DFT results

1. Mn_4 cluster supported on a MoS$_2$ monolayer, lowest form found, unreacted with the surface: HSE06+D3(BJ)//r2SCAN+rVV10 (remark: the same calculation in r2SCAN+rVV10 missed its lab check; rests on an intact structure that is metastable against reacting with the surface; its magnetic state differs between methods) binding energy per atom against isolated adatoms (positive if bound) 0.52 eV, binding energy per atom against free atoms (positive if bound) 1.45 eV, energy to split into adsorbed clusters of 2 and 2 atoms 1.45 eV
2. pair of neutral Cl and Ru atoms in vacuum, lowest electronic state found, spin-unrestricted: scalar-relativistic LDA (remark: unlike r2SCAN's) net number of unpaired spins (1.3 Å apart) 1, net number of unpaired spins (1.4 Å apart) 1
3. (111) surface of silicon with one H atop every top-layer Si atom, etch step (*Si)SiF3 + HCl(g) → *SiH + SiClF3(g) (HCl breaking the last Si-Si back bond; once the site has reacted with 2 HF), 1.15 nm² cell: HSE06-D3(BJ)//r2SCAN+rVV10 (remark: not checked against measurements; other bonds change too; the product probably lies well above its usual form) reaction energy (from the separated reactants to the separated products) -0.28 eV
4. gas-phase reaction SnHMe3 → SnMe3 + H: PBE0-D3(BJ) bond dissociation enthalpy at 298 K 308.3 kJ/mol, reaction entropy at 298 K and 1 bar 118 J/(mol K)
5. decomposition of adsorbed CH$_2$C to adsorbed CHC and adsorbed H on silicon-terminated TiSi(210) (indexed with b < c < a): optB88-vdW//rev-vdW-DF2 (remark: not checked against measurements) reaction energy (each species adsorbed separately) 0.38 eV
6. amorphous SiO$_2$ surface with OH at an areal density of 4.1 nm⁻², C atom (in a molecule with no bond to the surface; bonded to 4 C) of intact adsorbed tBuCOOH, coverage 0.69 per nm²: r2SCAN ΔSCF on r2SCAN+rVV10 geometries (remark: not checked against measurements; one small patch, and a learned potential made the glass; the surface is metastable, as it has a lower form) core-level C 1s binding-energy shift (relative to C bonded to 4 C in gaseous tBuCOOH) -0.33 eV, initial-state part of the C 1s shift (relative to C bonded to 4 C in gaseous tBuCOOH) 0.36 eV, final-state (screening) part of the C 1s shift (relative to C bonded to 4 C in gaseous tBuCOOH) -0.69 eV
7. gas-phase reaction YCp2(NEtMe) → YCp2 + NEtMe: PBE0-D3(BJ) Y-N distance to the leaving ligand in the reactant 2.180 Å, total Wiberg-Mayer bond order to the leaving ligand 0.90, relaxed force constant of the bond that breaks 210 N/m, Bader charge on the leaving ligand in the reactant -0.68 e, electronic dissociation energy to unrelaxed fragments 356 kJ/mol
8. wurtzite GaN alloyed with In at 33.3% of the cation sites, (0001) film at +1% biaxial strain, one quasi-random Ga32In16N48 cell, single domain: r2SCAN+rVV10 (remark: not checked against measurements) elastic constant C11 290 GPa, elastic constant C12 115 GPa, elastic constant C13 96 GPa, elastic constant C33 309 GPa, elastic constant C44 78 GPa
9. acetylacetone (enol) adsorbed on hydroxylated monoclinic HfO2(-111), with 2.3 terminal OH, 2.3 bridging OH and 2.3 H2O per nm², coverage 0.76 per nm², intact: rev-vdW-DF2//r2SCAN+rVV10 (remark: not checked against measurements; at best metastable, as a reacted form is lower in r2SCAN+rVV10) adsorption energy (negative if bound) -1.01 eV
10. the gas-phase dissociative ionization e⁻ + Ru(C6H6)(cod) → Ru(cod)⁺ + C6H6 + 2 e⁻, cod: 1,5-cyclooctadiene: r2SCAN-D4//ωB97X-D3(BJ) (remark: not checked against measurements) thermochemical threshold energy at 0 K 8.54 eV
11. ring fragment cyclo[C(CH(CH$_3$)$_2$)CH$_2$CH$_2$CH(CH$_3$)CH$_2$CH$_2$] adsorbed on the Ru(10-11) facet: rev-vdW-DF2 net Bader charge on the adsorbate -0.06 e, work function change on adsorption (one adsorbate per 1.59 nm²) -0.96 eV, highest harmonic wavenumber of the adsorbate 3011 cm-1
12. In-Ga-Zn oxide (amorphous, 2:1:3 metal atomic ratio), O atom (bonded to 2 In and 1 Ga; 2.78 Å from the defect) at an O vacancy holding one H (charge +1; as H on metal; the missing O was bonded to 2 In, 1 Ga and 1 Zn; nearest metals In at 2.1 Å, In at 2.3 Å, Ga at 2.3 Å, Zn at 3.0 Å and Zn at 3.4 Å): LAK on r2SCAN geometries (remark: such values missed their lab check; a learned potential made the glass) quadrupole coupling C_Q of ¹⁷O 4.51 MHz
13. brookite TiO2 with 1 Al for Ti and 1 Ta for Ti in 16 formula units, lowest arrangement found, stress-free: DFT (PBEsol) (remark: the same calculation in r2SCAN+rVV10 missed its lab check; these methods wrongly put other TiO2 phases below rutile; the brookite cell's phonons weren't tested) energy relative to the rutile phase -31.4 meV per formula unit
14. rearranged form of bare C54-TiSi2(001), after adsorbing 0.6 H per nm², reaction 1/2 H2(g) → H(surface), 1.57 nm² cell: rev-vdW-DF2//r2SCAN+rVV10 (remark: not checked against measurements) mean reaction energy (from zero up to this coverage) -0.27 eV
15. the gas-phase reaction CH3CH2OH + Si(O)(OSiH3)2 → Si(OH)(OSiH3)2(OCH2CH3), second reactant: a molecular model of a silanone, which is an Si=O; surface modeled: silica: r2SCAN-D4//ωB97X-D3(BJ) (remark: not checked against measurements) reaction enthalpy at 298 K -302.7 kJ/mol
16. aqueous cleavage of the B-O bond of B(OH)2-OPO(OH)2 (a cluster model of borophosphosilicate glass) by water, 3 further explicit waters, in pure water, associative path: ωB97M-V/SMD//B3LYP-D4 (remark: this method missed its lab check) electronic energy of the reactant complex relative to the separated reactants -60.4 kJ/mol, electronic energy of the first transition state relative to the separated reactants (B-O forms) -45.7 kJ/mol, electronic energy of the first intermediate relative to the separated reactants (adduct) -58.5 kJ/mol, electronic energy of the second transition state relative to the separated reactants (H transfer) -50.4 kJ/mol, electronic energy of the second intermediate relative to the separated reactants (adduct) -50.4 kJ/mol, electronic energy of the third transition state relative to the separated reactants (B-O breaks) -47.0 kJ/mol
17. an S vacancy near the interface of amorphous HfO2 on monolayer MoS2, 1.5 Å into the monolayer MoS2 from interface 2, at a site bonded to 3 Mo: HSE06+D3(BJ) (remark: one site in one model; a broken-symmetry spin state; this method missed its lab check) vertical level above valence band of monolayer MoS2 (charge -1 to -2) 2.21 eV, relaxation energy after the vertical transition (charge -1 to -2) 0.22 eV, vertical level above valence band of monolayer MoS2 (charge -2 to -1) 1.82 eV, relaxation energy after the vertical transition (charge -2 to -1) 0.17 eV, mass-weighted displacement ΔQ between the charge states (-1/-2) 5.3 amu^½ Å
18. combined attack of HF and H$_3$O⁺ on a Si(NH$_2$)$_3$-NHSi(CH$_3$)$_3$ cluster representing SiCN with Si–N bond rupture in aqueous medium, 3 further explicit waters, etchant at 1 mol/L, its parts already together, a second alternative to the lowest path found, associative path: ωB97M-V/C-PCM//B3LYP-D4 (remark: this method missed its lab check; ωB97M-V's Si-N barriers are far below those from measured etch rates) Gibbs energy barrier at 25 °C (largest rise from the reactants or any minimum reached first) 51.5 kJ/mol
19. γ-InSe, C replacing Se, on the 3a site with 3 In neighbours at a mean 2.65 Å: HSE06 hybrid DFT transition level above valence band (0/-1) 0.25 eV, transition level below conduction band (0/-1) 0.90 eV
20. the gas-phase ion-pair formation e⁻ + TeOF4 → TeOF3⁺ + F⁻ + e⁻: ωB97M-V//ωB97X-D3(BJ) (remark: not checked against measurements; unsure, as CCSD(T) disagrees; a ground state's spin is unsure) thermochemical threshold energy at 0 K 10.68 eV
21. wurtzite ZnO (No. 186), pair made of Si replacing Zn and a Zn vacancy, charge +1, spin 1/2, about C1 symmetry, nucleus: O with 4 Zn at 1.96 to 1.99 Å, 3.01 Å from the atom with the most spin: HSE06 hybrid DFT net p spin on the atom (in its PAW sphere) 0.029 electrons
22. V_Ga in free-standing monolayer GaSe: dielectric-dependent range-separated hybrid r2SCAN most stable charge with Fermi level in mid gap -1 e, highest stable charge 1 e, lowest stable charge -2 e
23. clean Mo(110), reaction Mo(C6H6)2 → C12H11Mo* + H* (by C-H scission), 1.12 nm² cell, gas at 10 Pa: transition-state theory on optB88-vdW//r2SCAN+rVV10 (remark: r2SCAN+rVV10 missed its lab check on sticking probabilities; crowded by its periodic images) log10 of the reverse rate constant in s⁻¹ (250 °C) 3.5
24. amorphous InGaZnO$_4$ with a low mass density of 5.24 g cm⁻³, O atom (bonded to 2 In and 1 Ga at 1.89 to 2.40 Å), defect-free, quenched sample 1: r2SCAN with semicore states (remark: such values missed their lab check; a learned potential made the glass) quadrupole coupling C_Q of ¹⁷O -2.93 MHz
25. amorphous Si$_3$N$_4$ with 4.3 NH$_2$ and 4.3 NH per 100 Å² of surface, reaction [C5H7O2]* + HfCp2Cl2 → Cl* + [C5H7O2]Hf(C5H5)2Cl (HfCp2Cl2 = dichlorobis(cyclopentadienyl)hafnium) at a full inhibitor layer of acetylacetone (enol) (bound by Hacac + NH2* → C5H7O2* + NH3; 3.4 per nm²), less one molecule per cell,, 1.16 nm² cell, gas at 10 Pa: transition-state theory on HSE06-D3(BJ)//r2SCAN+rVV10 (remark: not checked against measurements; a higher saddle may lie on the way; from a constrained structure, not a true saddle; its edge-sharing tetrahedra may be unusually reactive; one patch of a glass that a learned potential made; the slab has a lower form; with estimated vibrations) log10 of the rate constant of the reaction from the adsorbed state in s⁻¹ (250 °C) -26.5
26. gas-phase dissociation Ti(OiPr)2 → Ti(OiPr) + OiPr: PBE0-D3(BJ)//ωB97X-D3(BJ) (remark: not checked against measurements; a ground state's spin is unsure) bond dissociation energy at 0 K 4.85 eV
27. In-Ga-Zn oxide (amorphous, 4:2:3 metal atomic ratio), O atom (neighbours Ga at 1.89 Å (which has 5 O), In at 2.15 Å (4 O), In at 2.22 Å (6 O); 3.09 Å from the defect) at an O vacancy (charge +1; the missing O was bonded to 1 In, 1 Ga and 1 Zn; nearest metals Ga at 1.7 Å, In at 2.0 Å, Zn at 2.3 Å, In at 3.2 Å and Zn at 3.4 Å): LAK on r2SCAN geometries (remark: not checked against measurements; a learned potential made the glass; this form is never the stable one in HSE06) isotropic ¹⁷O hyperfine coupling -51.6 MHz, principal ¹⁷O hyperfine value (smallest in size) -35.9 MHz, principal ¹⁷O hyperfine value (middle in size) -36.4 MHz, principal ¹⁷O hyperfine value (largest in size) -82.5 MHz
28. single Sb-for-Si substitution in the terminating Ni/Si plane of NiSi(111), axes b < a < c: RPBE on rescaled rev-vdW-DF2 geometries (remark: the same calculation in rev-vdW-DF2 missed its lab check on pure metals) substitution energy (Sb taken from gaseous SbH3 minus 3/2 H2, Si returned to solid Si) -1.62 eV, segregation energy (from the like site 4.9 Å deep, negative if this site is favored) -2.05 eV
29. TiAl3 (I4/mmm), Cl migration by the interstitial mechanism, in the fastest direction, within the (001) plane: r2SCAN+rVV10 + harmonic transition-state theory on rescaled r2SCAN geometries and vibrations (remark: not checked against measurements; most of the impurity would be trapped at vacancies, so a measured diffusivity would be lower) log10 of the diffusivity in m²/s (100 °C) -10.5, log10 of the diffusivity in m²/s (400 °C) -8.7, log10 of the diffusivity in m²/s (800 °C) -7.9, activation energy of diffusion (Arrhenius slope at 400 °C) 0.30 eV, log10 of the diffusion prefactor D0 in m²/s (400 °C) -6.5
30. graphite(0001) surface, one impact of a neutral 5 eV Ar atom, incident at 60° from the normal, on a line that passes 1.80 Å from C at the top and 0.95 Å from C at the top, slab at 0 K, at the moment of the greatest force on the projectile: r2SCAN molecular dynamics (remark: one trajectory, not a mean) force on the projectile 3.0 eV/Å, distance from the projectile to the nearest C atom 2.54 Å, depth of the projectile (below the host's highest atom, negative above it) -2.32 Å
31. the gas-phase dissociative electron attachment e⁻ + SbBr2(NH2) → SbBr2 + NH2⁻: PBE0-D3(BJ)//ωB97X-D3(BJ) (remark: not checked against measurements) thermochemical threshold energy at 0 K 2.16 eV
32. NiSi$_2$ (No. 225), 0.2 at.% excess Si: r2SCAN + transition-state theory with r2SCAN vibrations (remark: this method missed its lab check on diffusion in compounds; which defect holds an off-stoichiometry is unsure; leaves out a mechanism that could be faster) Arrhenius activation energy at 300 °C of the net-transport (not tracer) diffusivity of whole formula units 2.30 eV, log10 of the net-transport (not tracer) diffusivity of whole formula units in cm²/s at 100 °C -32.8, log10 of the net-transport (not tracer) diffusivity of whole formula units in cm²/s at 300 °C -21.9, log10 of the net-transport (not tracer) diffusivity of whole formula units in cm²/s at 400 °C -18.9, prefactor of the net-transport (not tracer) diffusivity of whole formula units 0.02 cm²/s, activation volume of the net-transport (not tracer) diffusivity of whole formula units 0.41 atomic volumes